Calculated properties

crystal; space group; case; measured; theory; calculated electronic band gap [eV]
AgCuCs₂Po₂; P4̄m2, #115; -; -; PBEsol; 0.17
SnHfZr; P4/nmm, #129; -; -; PBEsol; 0.00
Pb₇Pd₅; I4mm, #107; -; -; SG4; 0.00
Sc₂S₂Te; Immm, #71; -; -; PBEsol; 0.50
In₂Ga₄PSb₅; P3m1, #156; -2.4% biaxial strain in the (11-20) plane; -; PBEsol; 0.00
K2MgZnSTe2; Cm; on the lattice of K2ZnCdSTe2; -; DD-r2SCANH; 3.74
Pt₂LaSi₂; I4/mmm, #139; -; Pt2LaSi2 (CaBe2Ge2 type, P4/nmm): band gap = 0 eV (a metal, no gap); r2SCAN+rVV10; 0.00
CsKZrF6; P312; -; -; r2SCAN+D3(BJ); 7.68